According to GGA-PBEsol, CoPtNi2Al4 in P4mm has a ΔEf of -0.7 eV per atom.
According to PET-OMat-S (machine-learned potential), VCaRbI6 in #149 has a ΔEf of -1.2 eV per atom.
According to GGA-PBEsol, MnAg8 in I4/mmm has a ΔEf of 0.1 eV per atom.
At the GGA-PBEsol level, ordered FeIrMnAl0.25Ga0.75 in #215 shows a ΔEf of -0.2 eV per atom.
According to GGA-PBEsol, Be2SnSiSbAs3 in P1 has a ΔEf of -0.1 eV per atom.
According to HSE, La3Al3Ga2SnO14 in P321 has a ΔEf of -2.9 eV per atom.
According to WC, Cd3ZnCsPAs2 in #69 (remark: doubtful: it includes the strain energy of another functional's geometry) has a ΔEf of -0.2 eV per atom.
According to r²SCAN, VAg3Se4 in #215 has a ΔEf of -0.4 eV per atom.
According to HSE, ZrAg3NaSeS3 in #160 has a ΔEf of -0.9 eV per atom.
At the OFR2 level, PbSn2NbTi2Zr3 in #38 (remark: doubtful: it includes the strain energy of another functional's geometry) shows a ΔEf of -0.3 eV per atom.
According to GGA-PBEsol, GaCoZr in #189 has a ΔEf of -0.6 eV per atom.
At the WC level, ordered Rb2KAs0.75P0.25 in #44 (remark: doubtful: it includes the strain energy of another functional's geometry) shows a ΔEf of -0.4 eV per atom.